hexagonal Co [P6<sub>3</sub>/mmc], in tension along [10-11], other stresses relaxed / DFT (PBEsol) / frequency of the softest non-translational phonon mode in a small supercell under 7.5% tensile strain (negative values denote imaginary modes) 1.00 THz